Calculated properties

pristine NiAl(110), ordered monolayer of the carboxylic acid C12H24O3 (R-COOH → RCOO* + ½ H2, R = 11-hydroxyundecyl), 3.46 molecules/nm², 2 per cell
functional: rev-vdW-DF2
remark: this kind of calculation missed its lab check; such changes were mostly too negative
work function shift relative to the uncoated surface: -1.77 eV

clean wurtzite ZnO(10-10), ordered monolayer of the thiol C11H24S (R-SH → RS* + H*, R = undecyl, H* on a surface anion), 3.98 molecules/nm², 2 per cell
functional: r²SCAN+rVV10 on rev-vdW-DF2 geometries
remark: this kind of calculation missed its lab check; such changes were mostly too negative
coating-induced work function change Δφ from the vacuum level shift under flat-band conditions: -0.70 eV

bare tetragonal SrTiO3(001), TiO2-ended, ordered monolayer of the carboxylic acid C7H6O2 (R-COOH → RCOO* + H*, R = phenyl, H* on a surface anion), 4.95 molecules/nm², 3 per cell
functional: rev-vdW-DF2
remark: this kind of calculation missed its lab check; such changes were mostly too negative
coating-induced work function change Δφ from the vacuum level shift under flat-band conditions: -1.13 eV

bare Pt(111), ordered monolayer of the phosphonic acid C10H6F17O3P (R-PO(OH)2 → RPO3H* + ½ H2, R = 1H,1H,2H,2H-perfluorodecyl), 3 molecules per nm², 1 per cell
functional: optB88-vdW on rev-vdW-DF2 geometries
remark: this kind of calculation missed its lab check; such changes were mostly too negative; noisy by about 0.05 eV
work function shift relative to the uncoated surface: -0.10 eV

pristine TiN(100), ordered monolayer of the carboxylic acid C12H24O3 (R-COOH → RCOO* + ½ H2, R = 11-hydroxyundecyl), 4.48 molecules/nm², 2 per cell
functional: optB88-vdW on rev-vdW-DF2 geometries
remark: this kind of calculation missed its lab check; such changes were mostly too negative; noisy by about 0.05 eV
work function shift relative to the uncoated surface: 0.15 eV

clean (001) surface of monoclinic HfO2, ordered monolayer of the thiol C6H5F9S (R-SH → RS* + H*, R = 1H,1H,2H,2H-perfluorohexyl, H* on a surface anion), 2.53 molecules/nm², 2 per cell
functional: rev-vdW-DF2
remark: this kind of calculation missed its lab check; such changes were mostly too negative; the surface may rebuild to a lower form
coating-induced work function change Δφ from the vacuum level shift under flat-band conditions: -0.13 eV

adsorbate-free rutile-type TiO2(110), ordered monolayer of the phosphonic acid C10H6F17O3P (R-PO(OH)2 → RPO3H* + H*, R = 1H,1H,2H,2H-perfluorodecyl, H* on a surface anion), 2.09 molecules/nm², 2 per cell
functional: rev-vdW-DF2
remark: this kind of calculation missed its lab check; sensitive to the slab's thickness; such changes were mostly too negative
coating-induced work function change Δφ from the vacuum level shift under flat-band conditions: -0.08 eV

bare (111)-oriented iridium surface, ordered monolayer of the phosphonic acid C18H39O3P (R-PO(OH)2 → RPO3H* + ½ H2, R = octadecyl), 3.93 molecules/nm², 1 per cell
functional: optB88-vdW on rev-vdW-DF2 geometries
remark: this kind of calculation missed its lab check; such changes were mostly too negative; noisy by about 0.05 eV
work function shift relative to the uncoated surface: -2.06 eV

clean (001) surface of monoclinic WO3, ordered monolayer of the thiol C7H8S (R-SH → RS* + H*, R = benzyl, H* on a surface anion), 3.69 molecules/nm², 2 per cell
functional: BEEF-vdW on rev-vdW-DF2 geometries
remark: this kind of calculation missed its lab check; such changes were mostly too negative; protons moved, so the layer isn't quite the equation's product
coating-induced work function change Δφ from the vacuum level shift under flat-band conditions: -1.98 eV

bare (110)-oriented tantalum surface, ordered monolayer of the phosphonic acid C10H6F17O3P (R-PO(OH)2 → RPO3* + H2, R = 1H,1H,2H,2H-perfluorodecyl), 3.72 molecules/nm², 2 per cell
functional: r²SCAN+rVV10 on rev-vdW-DF2 geometries
remark: this kind of calculation missed its lab check; such changes were mostly too negative
work function shift relative to the uncoated surface: -1.19 eV

(0001)-oriented alpha-quartz SiO2 substrate with 9.7 geminal surface hydroxyls per nm², ordered monolayer of the silanetriol C7H10O3Si (O-H* + R-Si(OH)3 → O-Si(OH)2R* + H2O, R = benzyl), 3.25 molecules/nm², 2 per cell
functional: BEEF-vdW on rev-vdW-DF2 geometries
remark: this kind of calculation missed its lab check; such changes were mostly too negative; the silanes aren't cross-linked
coating-induced work function change Δφ from the vacuum level shift under flat-band conditions: -0.62 eV

bare Al(111), ordered monolayer of the amine C6H7N (R-NH2 → RNH2*, R = phenyl), 3.63 molecules per nm², 1 per cell
functional: optB88-vdW on rev-vdW-DF2 geometries
remark: this kind of calculation missed its lab check; such changes were mostly too negative; noisy by about 0.05 eV; a thicker slab binds a little more weakly
work function shift relative to the uncoated surface: -1.77 eV

bare (110)-oriented molybdenum surface, ordered monolayer of the thiol C6HF5S (R-SH → RS* + ½ H2, R = pentafluorophenyl), 3.58 molecules/nm², 2 per cell
functional: rev-vdW-DF2
remark: this kind of calculation missed its lab check; such changes were mostly too negative
work function shift relative to the uncoated surface: 0.21 eV

pristine TiC(100), ordered monolayer of the amine C8H19N (R-NH2 → RNH2*, R = octyl), 5.36 molecules/nm², 1 per cell
functional: r²SCAN+rVV10 on rev-vdW-DF2 geometries
remark: this kind of calculation missed its lab check; such changes were mostly too negative
work function shift relative to the uncoated surface: -2.64 eV

bare GaN(10-10), ordered monolayer of the carboxylic acid C8H8O2 (R-COOH → RCOO* + H*, R = benzyl, H* on a surface anion), 3.04 molecules per nm², 1 per cell
functional: rev-vdW-DF2
remark: this kind of calculation missed its lab check; such changes were mostly too negative
coating-induced work function change Δφ from the vacuum level shift under flat-band conditions: -1.18 eV

bare (111)-oriented rhodium surface, ordered monolayer of the phosphonic acid C12H27O3P (R-PO(OH)2 → RPO3* + H2, R = dodecyl), 3.22 molecules/nm², 1 per cell
functional: r²SCAN+rVV10 on rev-vdW-DF2 geometries
remark: this kind of calculation missed its lab check; such changes were mostly too negative
work function shift relative to the uncoated surface: -0.67 eV